Relaxed structures from a DFT study of SiC (F-43m); in uniaxial strain normal to (110)

They can include metastable forms, forms that only their symmetry keeps from distorting, and reference structures, such as a clean host or a free molecule. Many lattices were held, and may come from another functional.

The crystal (SiC), relaxed in r2SCAN with its uniaxial tensile strain held at 1.2% and no other strain:
{"group": "Imm2", "cell": {"a": 3.079, "b": 3.116, "c": 4.355}, "sites": [["C", "2a", 0, 0, 0.7505], ["Si", "2b", 0, 0.5, 0.9995]]}

The crystal (SiC), relaxed in r2SCAN with its uniaxial tensile strain held at 3% and no other strain:
{"group": "Imm2", "cell": {"a": 3.079, "b": 3.172, "c": 4.355}, "sites": [["C", "2b", 0, 0.5, 0.7512], ["Si", "2a", 0, 0, 0.9988]]}

The crystal (SiC), relaxed in r2SCAN with its uniaxial tensile strain held at 6% and no other strain:
{"group": "Imm2", "cell": {"a": 3.079, "b": 3.264, "c": 4.355}, "sites": [["C", "2b", 0, 0.5, 0.7518], ["Si", "2a", 0, 0, 0.9982]]}

The crystal (SiC), relaxed in r2SCAN with its uniaxial tensile strain held at 9% and no other strain:
{"group": "Imm2", "cell": {"a": 3.079, "b": 3.357, "c": 4.355}, "sites": [["C", "2a", 0, 0, 0.7522], ["Si", "2b", 0, 0.5, 0.9978]]}

The crystal (SiC), relaxed in r2SCAN with its uniaxial tensile strain held at 12% and no other strain:
{"group": "Imm2", "cell": {"a": 3.079, "b": 3.449, "c": 4.355}, "sites": [["C", "2a", 0, 0, 0.7524], ["Si", "2b", 0, 0.5, 0.9976]]}

The crystal (SiC), relaxed in r2SCAN with its uniaxial tensile strain held at 15% and no other strain:
{"group": "Imm2", "cell": {"a": 3.079, "b": 3.541, "c": 4.355}, "sites": [["C", "2b", 0, 0.5, 0.752], ["Si", "2a", 0, 0, 0.998]]}

The crystal (SiC), relaxed in r2SCAN with its uniaxial tensile strain held at 18% and no other strain:
{"group": "Imm2", "cell": {"a": 3.079, "b": 3.634, "c": 4.355}, "sites": [["C", "2a", 0, 0, 0.7512], ["Si", "2b", 0, 0.5, 0.9988]]}

The crystal (SiC), relaxed in r2SCAN with its uniaxial tensile strain held at 21% and no other strain:
{"group": "Imm2", "cell": {"a": 3.079, "b": 3.726, "c": 4.355}, "sites": [["C", "2b", 0, 0.5, 0.7499], ["Si", "2a", 0, 0, 0.0001]]}

The crystal (SiC), relaxed in r2SCAN with its uniaxial tensile strain held at 24% and no other strain:
{"group": "Imm2", "cell": {"a": 3.079, "b": 3.818, "c": 4.355}, "sites": [["C", "2b", 0, 0.5, 0.7486], ["Si", "2a", 0, 0, 0.0014]]}

The crystal (SiC), relaxed in r2SCAN with its uniaxial tensile strain held at 30% and no other strain:
{"group": "Imm2", "cell": {"a": 3.079, "b": 4.003, "c": 4.355}, "sites": [["C", "2b", 0, 0.5, 0.7458], ["Si", "2a", 0, 0, 0.0042]]}

The crystal (SiC), relaxed in r2SCAN with its uniaxial tensile strain held at 33% and no other strain:
{"group": "Imm2", "cell": {"a": 3.079, "b": 4.096, "c": 4.355}, "sites": [["C", "2b", 0, 0.5, 0.7441], ["Si", "2a", 0, 0, 0.0059]]}

The crystal (SiC), relaxed in r2SCAN with its uniaxial tensile strain held at 27% and no other strain:
{"group": "Imm2", "cell": {"a": 3.079, "b": 3.911, "c": 4.355}, "sites": [["C", "2b", 0, 0.5, 0.7473], ["Si", "2a", 0, 0, 0.0027]]}

The crystal (SiC), relaxed in PBEsol with its uniaxial tensile strain held at 1.2% and no other strain:
{"group": "Imm2", "cell": {"a": 3.083, "b": 3.12, "c": 4.359}, "sites": [["C", "2a", 0, 0, 0.7506], ["Si", "2b", 0, 0.5, 0.9994]]}

The crystal (SiC), relaxed in PBEsol with its uniaxial tensile strain held at 3% and no other strain:
{"group": "Imm2", "cell": {"a": 3.083, "b": 3.175, "c": 4.359}, "sites": [["C", "2a", 0, 0, 0.7514], ["Si", "2b", 0, 0.5, 0.9986]]}

The crystal (SiC), relaxed in PBEsol with its uniaxial tensile strain held at 6% and no other strain:
{"group": "Imm2", "cell": {"a": 3.083, "b": 3.268, "c": 4.359}, "sites": [["C", "2a", 0, 0, 0.7523], ["Si", "2b", 0, 0.5, 0.9977]]}

The crystal (SiC), relaxed in PBEsol with its uniaxial tensile strain held at 9% and no other strain:
{"group": "Imm2", "cell": {"a": 3.083, "b": 3.36, "c": 4.359}, "sites": [["C", "2b", 0, 0.5, 0.7527], ["Si", "2a", 0, 0, 0.9973]]}

The crystal (SiC), relaxed in PBEsol with its uniaxial tensile strain held at 12% and no other strain:
{"group": "Imm2", "cell": {"a": 3.083, "b": 3.452, "c": 4.359}, "sites": [["C", "2b", 0, 0.5, 0.7533], ["Si", "2a", 0, 0, 0.9967]]}

The crystal (SiC), relaxed in PBEsol with its uniaxial tensile strain held at 15% and no other strain:
{"group": "Imm2", "cell": {"a": 3.083, "b": 3.545, "c": 4.359}, "sites": [["C", "2a", 0, 0, 0.7531], ["Si", "2b", 0, 0.5, 0.9969]]}

The crystal (SiC), relaxed in PBEsol with its uniaxial tensile strain held at 18% and no other strain:
{"group": "Imm2", "cell": {"a": 3.083, "b": 3.637, "c": 4.359}, "sites": [["C", "2a", 0, 0, 0.7526], ["Si", "2b", 0, 0.5, 0.9974]]}

The crystal (SiC), relaxed in PBEsol with its uniaxial tensile strain held at 21% and no other strain:
{"group": "Imm2", "cell": {"a": 3.083, "b": 3.73, "c": 4.359}, "sites": [["C", "2b", 0, 0.5, 0.7517], ["Si", "2a", 0, 0, 0.9983]]}

The crystal (SiC), relaxed in PBEsol with its uniaxial tensile strain held at 24% and no other strain:
{"group": "Imm2", "cell": {"a": 3.083, "b": 3.822, "c": 4.359}, "sites": [["C", "2b", 0, 0.5, 0.7504], ["Si", "2a", 0, 0, 0.9996]]}

The crystal (SiC), relaxed in PBEsol with its uniaxial tensile strain held at 30% and no other strain:
{"group": "Imm2", "cell": {"a": 3.083, "b": 4.007, "c": 4.359}, "sites": [["C", "2b", 0, 0.5, 0.7476], ["Si", "2a", 0, 0, 0.0024]]}

The crystal (SiC), relaxed in PBEsol with its uniaxial tensile strain held at 33% and no other strain:
{"group": "Imm2", "cell": {"a": 3.083, "b": 4.1, "c": 4.359}, "sites": [["C", "2b", 0, 0.5, 0.7463], ["Si", "2a", 0, 0, 0.0037]]}

The crystal (SiC), relaxed in PBEsol with its uniaxial tensile strain held at 27% and no other strain:
{"group": "Imm2", "cell": {"a": 3.083, "b": 3.915, "c": 4.359}, "sites": [["C", "2b", 0, 0.5, 0.7491], ["Si", "2a", 0, 0, 0.0009]]}

The crystal (SiC), relaxed in RPBE with its uniaxial tensile strain held at 1.2% and no other strain:
{"group": "Imm2", "cell": {"a": 3.11, "b": 3.148, "c": 4.399}, "sites": [["C", "2b", 0, 0.5, 0.7505], ["Si", "2a", 0, 0, 0.9995]]}

The crystal (SiC), relaxed in RPBE with its uniaxial tensile strain held at 3% and no other strain:
{"group": "Imm2", "cell": {"a": 3.11, "b": 3.204, "c": 4.399}, "sites": [["C", "2b", 0, 0.5, 0.7513], ["Si", "2a", 0, 0, 0.9987]]}

The crystal (SiC), relaxed in RPBE with its uniaxial tensile strain held at 6% and no other strain:
{"group": "Imm2", "cell": {"a": 3.11, "b": 3.297, "c": 4.399}, "sites": [["C", "2a", 0, 0, 0.7519], ["Si", "2b", 0, 0.5, 0.9981]]}

The crystal (SiC), relaxed in RPBE with its uniaxial tensile strain held at 9% and no other strain:
{"group": "Imm2", "cell": {"a": 3.11, "b": 3.39, "c": 4.399}, "sites": [["C", "2a", 0, 0, 0.7522], ["Si", "2b", 0, 0.5, 0.9978]]}

The crystal (SiC), relaxed in RPBE with its uniaxial tensile strain held at 12% and no other strain:
{"group": "Imm2", "cell": {"a": 3.11, "b": 3.484, "c": 4.399}, "sites": [["C", "2a", 0, 0, 0.7525], ["Si", "2b", 0, 0.5, 0.9975]]}

The crystal (SiC), relaxed in RPBE with its uniaxial tensile strain held at 15% and no other strain:
{"group": "Imm2", "cell": {"a": 3.11, "b": 3.577, "c": 4.399}, "sites": [["C", "2b", 0, 0.5, 0.752], ["Si", "2a", 0, 0, 0.998]]}

The crystal (SiC), relaxed in RPBE with its uniaxial tensile strain held at 18% and no other strain:
{"group": "Imm2", "cell": {"a": 3.11, "b": 3.67, "c": 4.399}, "sites": [["C", "2b", 0, 0.5, 0.7513], ["Si", "2a", 0, 0, 0.9987]]}

The crystal (SiC), relaxed in RPBE with its uniaxial tensile strain held at 21% and no other strain:
{"group": "Imm2", "cell": {"a": 3.11, "b": 3.764, "c": 4.399}, "sites": [["C", "2b", 0, 0.5, 0.75], ["Si", "2a", 0, 0, 0]]}

The crystal (SiC), relaxed in RPBE with its uniaxial tensile strain held at 27% and no other strain:
{"group": "Imm2", "cell": {"a": 3.11, "b": 3.95, "c": 4.399}, "sites": [["C", "2b", 0, 0.5, 0.7474], ["Si", "2a", 0, 0, 0.0026]]}

The crystal (SiC), relaxed in RPBE with its uniaxial tensile strain held at 30% and no other strain:
{"group": "Imm2", "cell": {"a": 3.11, "b": 4.043, "c": 4.399}, "sites": [["C", "2b", 0, 0.5, 0.7459], ["Si", "2a", 0, 0, 0.0041]]}

The crystal (SiC), relaxed in RPBE with its uniaxial tensile strain held at 33% and no other strain:
{"group": "Imm2", "cell": {"a": 3.11, "b": 4.137, "c": 4.399}, "sites": [["C", "2b", 0, 0.5, 0.7442], ["Si", "2a", 0, 0, 0.0058]]}

The crystal (SiC), relaxed in RPBE with its uniaxial tensile strain held at 24% and no other strain:
{"group": "Imm2", "cell": {"a": 3.11, "b": 3.857, "c": 4.399}, "sites": [["C", "2b", 0, 0.5, 0.7488], ["Si", "2a", 0, 0, 0.0012]]}
